[PBE+D3] ordered K₀.₂₅Li₀.₇₅Br (space group Pm-3m, No. 221) (remark: doubtful: the cell and its end members may not have kept one structure): excess enthalpy over a mechanical mixture of Fm-3m LiBr and Fm-3m KBr = 144.2 meV/atom